DFT results

HSE06 predicts that C on O's site with added H near the interface of amorphous HfO2 on amorphous InGaZn4O7 (0.2 Å into the amorphous HfO2 from interface 1) (remark: one site in one model; includes a wider rearrangement of the stack; the passivant doesn't stay bonded at the defect; not checked against measurements) has a binding energy of H relative to interstitial H at 5.8 Å into the amorphous InGaZn4O7, positive for bound, E_F at the a-InGaZn4O7 CBM of 0.11 eV.